When a Zn atom (bonded to 4 O; 3.03 Å from the defect) at an O vacancy holding two H (charge 0; as two H on metals; the missing O was bonded to 1 In, 1 Ga and 2 Zn; nearest metals Zn at 2.0 Å, Zn at 2.0 Å, Ga at 2.5 Å, In at 2.8 Å and Zn at 3.1 Å) in amorphous In-Ga-Zn-O (In:Ga:Zn = 2:1:2) is calculated with r2SCAN (remark: such values missed their lab check; a learned potential made the glass; includes a lasting rearrangement of the glass), the quadrupole coupling C_Q of ⁶⁷Zn is -19.6 MHz and the field-gradient asymmetry η is 0.24.

We ran HSE06 on r²SCAN geometries on an O atom (bonded to 2 In and 1 Zn at 1.90 to 2.08 Å) in amorphous In-Ga-Zn-O (In:Ga:Zn = 1:3:6) (quenched sample no. 1, free of defects) (remark: such values missed their lab check; a learned potential made the glass; the sign means little, as η is near 1) and found that its quadrupole coupling C_Q of ¹⁷O is 4.86 MHz.

We ran r2SCAN on Ca-substituted m-phase Hf₀.₅Zr₀.₅O₂ (P21/c) with a Ca cation fraction of 6.25% and a compensating O-vacancy fraction of 3.12% (epitaxially strained to the (001) plane of the polar phase at 0% biaxial strain, in its own lowest-energy orientation, single Hf₁₅Zr₁₅Ca₂O₆₂ SQS) (remark: not checked against measurements) and found that its mean static permittivity (at fixed strain) is 18.4, its static permittivity normal to the film (at fixed strain, with its long axis along the film's normal and its twofold axis in the film's plane) is 15.9, its mean optical permittivity is 4.59, its lowest principal static permittivity (at fixed strain) is 15.5, its middle principal static permittivity (at fixed strain) is 19.8 and its highest principal static permittivity (at fixed strain) is 20.0.

When the reaction CCCC* → CCC* + C* on Al/Ni-terminated NiAl(110) is calculated with rev-vdW-DF2 (remark: not checked against measurements), the reaction energy (each species adsorbed separately) is 0.03 eV.

When Zr replacing C in 4H-SiC (4H, C(k) site, charge state +1, 1 unpaired electron, off-center Zr, free-carrier scattering neglected, defect concentration 1×10²⁰ cm⁻³, directionally averaged) is calculated with HSE06 (partly with r²SCAN force constants) + T-matrix and Boltzmann transport (remark: the same calculation in r2SCAN missed its lab check on dopants that give free carriers; the defect's scattering is probably a little low; leaves out scattering by the defect's spin or reorientation; from a small supercell, whose images affect the defect strongly), the lattice thermal conductivity at 300 K (free paths limited by boundaries to 20 nm) is 20.1 W/(m K), the lattice thermal conductivity at 300 K (free paths limited by boundaries to 100 nm) is 35.6 W/(m K) and the lattice thermal conductivity at 300 K (free paths limited by boundaries to 1000 nm) is 57.9 W/(m K).

We ran G₀W₀@r²SCAN + r²SCAN relaxation energies on Na replacing Si in quartz (SiO₂) (P3₂21) (remark: the host's gap may be too narrow; the carriers probably lie mostly on the host's atoms; not converged with the cell's size; not checked against measurements) and found that its transition level above valence band (+1/0) is 4.01 eV and its transition level above valence band (0/-1) is 3.94 eV.

We ran r2SCAN on an interstitial Pt atom in β-Si₃N₄ (P6₃/m) and found that its Bader charge of the Pt atom (defect charge +1) is 0.26 e, its Bader charge of the Pt atom (defect charge 0) is -0.19 e and its Bader charge of the Pt atom (defect charge -2) is -1.34 e.

We ran r²SCAN on HSE06 geometries on a vacancy of Ge in diamond-cubic Ge (Fd-3m) (at the measured lattice, charge -1, spin 1/2, about Cs symmetry, nucleus: Ge with 4 Ge at 2.45 to 2.49 Å, 2.49 Å from the atom with the most spin) (remark: probably depends on the cell's size; sensitive to the k-mesh; the isotropic part lacks core polarization) and found that its isotropic ⁷³Ge hyperfine coupling a is -8.75 MHz and its axial ⁷³Ge hyperfine coupling b (A∥ = a + 2b) is -1.20 MHz.

When Hf on Ga's site with added H near the interface of amorphous HfO2 on amorphous InGa3Zn2O8 (2.8 Å into the amorphous InGa3Zn2O8 from interface 1) is calculated with HISS (remark: one site in one model; includes a wider rearrangement of the stack; not checked against measurements), the binding energy (positive if bound) relative to a free H atom (Fermi level at the VBM of amorphous InGa3Zn2O8) is 6.31 eV, the binding energy (positive if bound) relative to a free H atom (Fermi level at mid-gap of amorphous InGa3Zn2O8) is 4.41 eV and the binding energy (positive if bound) relative to a free H atom (Fermi level at the CBM of amorphous InGa3Zn2O8) is 2.50 eV.

We ran r²SCAN+rVV10 on MoCl5 adsorbed on a full inhibitor layer of acetic acid (bound by AcOH → C2H3O2* + ½ H2; 6.7 per nm²) on bare Cu(111) (1.48 nm² cell) (remark: the adsorbed precursor is ionized, so this holds only at about one per cell) and found that its shortest distance from the molecule's Mo to an inhibitor's H is 3.07 Å, its height of the precursor's Mo above the undisturbed layer's top heavy atom is 3.3 Å and its net Bader charge of the adsorbed molecule is -0.64 e.

We ran optB88-vdW//rev-vdW-DF2 on the reaction Ir(acac)2* + O* → Ir(acac)* + CH3C(O)2CHC(CH3)O* on Ir(111) (acac: acetylacetonate) (remark: the same calculation in rev-vdW-DF2 missed its lab check; the saddle is only one stage's, and another may be higher; a lower path, on which other bonds change too, may exist; a much lower path may exist; DFT didn't follow the whole path) and found that its activation barrier from the separately adsorbed reactants is 2.53 eV.

We ran LAK with a full core hole on r²SCAN geometries on an O atom (neighbours Ga at 1.91 Å (which has 4 O), Ga at 1.91 Å (4 O), Ga at 1.99 Å (5 O), Ga at 2.23 Å (5 O)) in glassy Ga₂O₃ (no defects, quench #3, broadening = 1 eV, energy calibrated to expt. ZnO peak) (remark: such values missed their lab check; a learned potential made the glass) and found that its onset of the O K-edge absorption (where the cross-section reaches 0.25 Mb) is 533.21 eV, its centroid of the O K-edge absorption (over 528 to 548 eV) is 538.98 eV, its peak energy of the O K-edge absorption (1st of 3 peaks) is 534.6 eV, its peak energy of the O K-edge absorption (2nd of 3 peaks) is 537.9 eV and its peak energy of the O K-edge absorption (3rd of 3 peaks) is 543.9 eV.

We ran transition-state theory on optB88-vdW//r²SCAN+rVV10 on the reaction Ti(NMe2)4 → C8H23N4Ti* + H* (by C-H scission; Ti(NMe2)4 = tetrakis(dimethylamido)titanium) on bare ruthenium(0001) (at a gas pressure of 10 Pa, in a 1.01 nm² simulation cell) (remark: r2SCAN+rVV10 missed its lab check on sticking probabilities; crowded by its periodic images) and found that its Arrhenius activation energy of the reaction from the adsorbed state (250 °C) is 0.35 eV, its log10 of the rate constant of the reaction from the adsorbed state in s⁻¹ (250 °C) is 9.7, its log10 of the reverse rate constant in s⁻¹ (250 °C) is 4.6 and its log10 of the reaction probability per collision (250 °C) is 0.0.

We ran ωB97M-V//ωB97X-D3(BJ) on the gas-phase dissociation Ti(iPr)(OMe)3⁺ → Ti(OMe)3 + iPr⁺ (remark: not checked against measurements) and found that its dissociation energy at 0 K is 1.92 eV.

We ran r²SCAN ΔSCF on a Zn atom (neighbours O at 1.99, 2.01, 2.07, 2.13 and 2.14 Å; nearest metal Ga at 2.88 Å) in amorphous In-Ga-Zn oxide (In:Ga:Zn = 2:2:1) (defect-free, quenched sample 5) (remark: not checked against measurements; a learned potential made the glass) and found that its core-level Zn 2p binding-energy shift (relative to its element's mean in the defect-free film) is 0.27 eV.

We ran ωB97M(2)//PBE0-D3(BJ) on the gas-phase reaction TiCl3(OCH2CF3) → TiCl3 + OCH2CF3 (remark: not checked against measurements) and found that its bond dissociation enthalpy at 298 K is 396.2 kJ/mol.

When a 2-atom Au cluster on Rh(111) (unreacted with the surface) is calculated with r²SCAN+rVV10 (remark: this method missed its lab check; the slab's magnetism may be an artefact), the energy of the heaped or upright form less the flat-lying form is 1.72 eV.

We ran r²SCAN+rVV10 on the ligand transfer F* + SiCl(CH3)3 → Cl* + SiF(CH3)3, which hands Cl to a top Hf atom (originally bonded to 6 F) on HfF₄(100) (lateral cell area of 1.52 nm²) and found that its length of the new Cl-Hf bond in the product is 2.30 Å.

We ran LAK ΔSCF on r²SCAN geometries on an O atom (neighbours Zn at 2.00 Å (which has 4 O), In at 2.05 Å (5 O), In at 2.10 Å (5 O); 2.54 Å from the defect) at an O vacancy holding one H (charge +1; as H on metal; the missing O was bonded to 2 In and 2 Zn; nearest metals Zn at 2.0 Å, Zn at 2.1 Å, In at 2.1 Å, In at 2.4 Å and Zn at 3.4 Å) in amorphous indium-zinc oxide (1:2 In:Zn) (remark: not checked against measurements; a learned potential made the glass; without the cell's charged background, about 0.2 eV higher per unit of positive charge) and found that its core-level O 1s binding-energy shift (relative to its element's mean in the defect-free film) is 0.01 eV.

When a freestanding (0001)-oriented α-Al₂O₃ (corundum structure, R-3c) film 8 cation layers thick (top and bottom surfaces each with 1 additional O bonded as peroxide per 20 Å² in-plane cell, indices in the 4.8 × 4.8 × 13.0 Å basis) is calculated with PBEsol on r²SCAN+rVV10 geometries (remark: not checked against measurements), the surface energy (mean of both faces, relative to the crystal and free O2 at 0 K) is 2.48 J/m², the energy relative to the bulk α (corundum, R-3c) phase and free O2 at 0 K is 378.7 meV per cation, the energy change from the bare film (per O added as a peroxide, taking up O2, negative if favorable) is 0.770 eV and the magnitude of the difference between its faces' vacuum levels is 0.00 eV.

We ran r2SCAN on an O atom (bonded to 2 In, 1 Ga and 1 Zn; 3.44 Å from the defect) at interstitial H (charge +1; as a hydroxyl; nearest metals Zn at 2.4 Å, Ga at 2.5 Å, In at 2.8 Å, In at 2.9 Å and Zn at 2.9 Å) in glassy InGaZnO₄ (remark: such values missed their lab check; a learned potential made the glass; includes a lasting rearrangement of the glass) and found that its quadrupole coupling C_Q of ¹⁷O is 1.76 MHz and its field-gradient asymmetry η is 0.85.

When gaseous RuMeF2⁻ (triplet, anion of: difluoro(methyl)ruthenium) is calculated with ωB97M-V//ωB97X-D3(BJ) (remark: the singlet is spin-contaminated, so the true gap is probably about twice this), the electronic energy of the singlet relative to the triplet is 0.37 eV.

We ran HSE06-D3(BJ)//r²SCAN+rVV10 on the reaction N-H* + Ru(dmpd)2 → N-Ru(dmpd)* + Hdmpd (Ru(dmpd)2 = bis(2,4-dimethylpentadienyl)ruthenium) on AlN(0001) fully covered by NH₂ and NH₃ in a 3:1 ratio, one per top Al site (lateral cell area: 1.00 nm²) (remark: not checked against measurements; the polar slab has an unscreened field) and found that its reaction energy (from the separated reactants to the adsorbed products) is 1.78 eV, its reaction energy (from the separated reactants to the separated products) is 3.04 eV, its reaction energy (from the separated reactants to the separated products, with the surface annealed) is -0.19 eV and its desorption energy of the gaseous product is 1.26 eV.

When an isolated Mn⁰–Sr⁰ atom pair (lowest-energy spin-unrestricted solution found) is calculated with scalar-relativistic r²SCAN, the expectation value of S² (1.2 Å apart) is 0.75, the expectation value of S² (1.3 Å apart) is 0.75, the expectation value of S² (1.4 Å apart) is 0.76, the expectation value of S² (1.5 Å apart) is 0.77, the expectation value of S² (1.6 Å apart) is 3.82 and the expectation value of S² (1.8 Å apart) is 3.97.